Within PBEsol ΔSCF on r²SCAN+rVV10 geometries, a C atom (bonded to 2 H, O and C) of intact adsorbed EtOH on fluorine-terminated anatase TiO$_{2}$(101) (5.2 terminal F/nm², 5.2 bridging F/nm²) (adsorbate coverage of 0.86 per nm²) (remark: not checked against measurements) is found to have a core-level C 1s binding-energy shift (relative to C bonded to 2 H, O and C in gaseous EtOH) of 0.38 eV.
Within r²SCAN, an O atom (bonded to 3 In and 1 Ga; 2.95 Å from the defect) at an O vacancy holding one H (charge -1; as H on metal; the missing O was bonded to 4 In; nearest metals In at 2.0 Å, In at 2.2 Å, In at 2.4 Å, In at 2.6 Å and Ga at 3.4 Å) in a-InGaO (In:Ga = 2:1) (remark: not checked against measurements; a learned potential made the glass; it may ionize in a larger cell; metals trap two of the electrons, and in HSE06 such forms are almost never as stable as charge +1; includes a lasting rearrangement of the glass; without the cell's charged background, about 0.2 eV higher per unit of positive charge; with the core hole its sign may differ) is found to have an initial-state O 1s binding-energy shift (relative to its element's mean in the defect-free film) of 0.32 eV and an initial-state O 1s binding-energy shift (relative to the same atom without the defect) of 0.05 eV.
Within PBEsol ΔSCF on r²SCAN+rVV10 geometries, a C atom (bonded to H and 2 C; one of 4 alike) of intact adsorbed MgCp2 on ZrO$_{2}$($\bar{1}$11) (monoclinic, clean surface) (adsorbate coverage of 0.75 per nm²) (remark: its lab check passed, but had no case like this; partly dissociated, with a bond stretched by over 18%) is found to have a core-level C 1s binding energy (from the vacuum level of the adsorbate-free surface, calibrated to one measured line) of 289.14 eV.
A metal with a share of the trapped electrons at interstitial H (charge -1; with two electrons trapped on metals) in a-InGaO (In:Ga = 1:2) was studied in HSE06 ΔSCF on r²SCAN geometries (remark: not checked against measurements; a learned potential made the glass; some sites aren't minima in HSE06; most sites include a lasting rearrangement of the glass; most sites are probably less stable than at charge +1), where its scatter (1σ) of the core-level Ga 2p binding-energy shift (over 19 sites where that is Ga) equals 0.25 eV.
Si-site Ge paired with H at an interstitial site in alpha-quartz silicon dioxide [P3$_{2}$21] (spin magnetic moments of 0 and 1 μB in charge states +1 and 0, respectively) was studied in DD-r²SCAN (remark: it has rearranged away from the named sites; one charge is never the lowest (negative U); one vibration describes it poorly; such values missed their lab check), where its Huang Rhys factor (charge +1, from the geometry of charge 0) equals 90, its effective phonon energy (charge +1, along the +1/0 configuration coordinate) equals 37 meV, its Huang Rhys factor (charge 0, from the geometry of charge +1) equals 89, its effective phonon energy (charge 0, along the +1/0 configuration coordinate) equals 30 meV and its emission width at 0 K (hole capture at charge 0) equals 0.61 eV.
Si-site Co in Si$_{2}$N$_{2}$O (disilicon dinitride oxide) [Cmc2$_{1}$] (charge +1, spin 3, about C1 symmetry, nucleus: Si with 1 O at 1.63 Å and 3 N at 1.71 Å, 3.18 Å from the atom with the most spin) was studied in r²SCAN on HSE06 geometries (remark: the isotropic part lacks core polarization), where its isotropic ²⁹Si hyperfine coupling a equals -1.99 MHz and its axial ²⁹Si hyperfine coupling b (A∥ = a + 2b) equals -0.74 MHz.
beryllium-doped AlSb (F-43m) with a dopant concentration of 2.7×10²⁰ atoms/cm³ (1.56% of the aluminum replaced) (periodic doping, neutral charge state, lattice vectors held at pristine r2SCAN+rVV10 values, SOC off) was studied in TASK on r²SCAN geometries (remark: not checked against measurements), where its number of free holes per dopant equals 1.
Within r²SCAN+rVV10, Cl-for-OH exchanged Si(111) (5.2 per nm²) starting from one OH on every top Si (surface unit cell of 1.15 nm²) (remark: from a provisional projection) is found to have a mean ICOHP of the intact back bonds to Si before the modification (surface Si bonded to 1 Cl of the added atoms) of -5.62 eV and a mean ICOHP of the intact back bonds to Si after the modification (surface Si bonded to 1 Cl of the added atoms) of -5.54 eV.
Within harmonic transition-state theory on RPBE//rev-vdW-DF2, CH$_{2}$CH(CH$_{2}$)O(ads) → CH$_{2}$CH(CH)O(ads) + H(ads) on the Ir(100) surface is found to have a log10 of the forward rate constant in s⁻¹ (200 °C) of 8.1, a log10 of the forward rate constant in s⁻¹ (300 °C) of 9.0, a log10 of the forward rate constant in s⁻¹ (400 °C) of 9.7 and a log10 of the backward rate constant in s⁻¹ (300 °C, per site at unit coverages) of 8.0.
aqueous Si–H bond cleavage in SiF$_{3}$-H by H2O with the assistance of NH$_{3}$ (3 added explicit waters, c(etchant) = 1 mol/L, along the associative path) was studied in PBE0-D3(BJ)/SMD//B3LYP-D4 (remark: this method missed its lab check), where its Gibbs energy of the reactant complex relative to the separated reactants (25 °C) equals 33.2 kJ/mol, its Gibbs energy of the first intermediate relative to the separated reactants (adduct, 25 °C) equals -40.6 kJ/mol, its Gibbs energy of the second transition state relative to the separated reactants (Si-O forms, 25 °C) equals -0.7 kJ/mol, its Gibbs energy of the second intermediate relative to the separated reactants (adduct, 25 °C) equals -3.5 kJ/mol, its Gibbs energy of the third transition state relative to the separated reactants (Si-H breaks and 3 H transfers, 25 °C) equals 45.4 kJ/mol and its Gibbs energy of the product complex relative to the separated reactants (25 °C) equals -116.4 kJ/mol.
one Ta atom on defect-free freestanding single-layer 1T-PtSe$_{2}$ was studied in HSE06+rVV10 on r²SCAN+rVV10 geometries (remark: the same calculation in r2SCAN+rVV10 missed its lab check; may not be converged; at its deepest site the atom has taken the place of one Pt, which it pushed off), where its binding energy (at its deepest site, against the free atom, positive if bound) equals 7.23 eV.
CH3CH2OH adsorbed on Rh(111) precovered with 2.5 Me-amd per nm² (1.57 nm² cell, Me-amd: N,N'-dimethylacetamidinate) was studied in rev-vdW-DF2, where its longest C-H bond length within the adsorbate equals 1.11 Å, its C-C bond length within the adsorbate equals 1.52 Å, its C-O bond length within the adsorbate equals 1.43 Å and its O-H bond length within the adsorbate equals 0.99 Å.
Within rev-vdW-DF2, Al(N(CH3)2)3 adsorbed on Al/Sc-terminated Al3Sc(111) precovered with 2.5 (Cp) per nm² (2.03 nm² cell) (remark: this method missed its lab check on clean surfaces; the surface itself rearranges) is found to have an adsorption energy (negative if bound) of -1.00 eV and a change in adsorption energy from the clean surface (positive if weaker) of 1.03 eV.
tetragonal P42/nmc ZrO$_{2}$ with Al and V substituting 6.25% and 6.25% of the cations, respectively (zero external stress, random alloy modelled by one Zr$_{28}$Al$_{2}$V$_{2}$O$_{64}$ SQS) was studied in LDA (remark: the same calculation in r2SCAN+rVV10 missed its lab check; the tetragonal cell is distorted, and is tetragonal only on average), where its energy relative to the monoclinic phase equals -10.6 meV per formula unit.
Si on C's site next to a vacancy of C in 4H-SiC [P63mc] (on the hexagonal site of C and the quasi-cubic site of C, net spin 1 μB at charge +1 and 0 μB at charge 0, in a metastable form at charge +1) was studied in HSE06 (remark: such energies were too low in their lab check), where its vertical emission energy if radiative (electron capture at charge +1) equals 1.30 eV, its vertical photoionization energy (electron release from charge 0) equals 2.43 eV, its vertical emission energy if radiative (hole capture at charge 0) equals 0.71 eV and its vertical photoionization energy (hole release from charge +1) equals 1.84 eV.
Within ωB97M-V/C-PCM//B3LYP-D4, the Sc-O bond-breaking step in wet etching of Sc$_{2}$O$_{3}$ (modeled by the Sc(OH)$_{2}$(H$_{2}$O)-OSc(OH)$_{2}$(H$_{2}$O) cluster) by liquid water (microsolvated by 3 additional waters, hydrolysis in pure water) (remark: this method missed its lab check; includes the metal's uptake of water; the metal may hold too few waters; forms with a further bridge, which can be much lower, were left out) is found to have a Gibbs energy of the reactant complex relative to the separated reactants (25 °C) of -94.6 kJ/mol, a Gibbs energy of the transition state relative to the separated reactants (Sc-O breaks, 25 °C) of -56.0 kJ/mol and a Gibbs energy of the product complex relative to the separated reactants (25 °C) of -67.3 kJ/mol.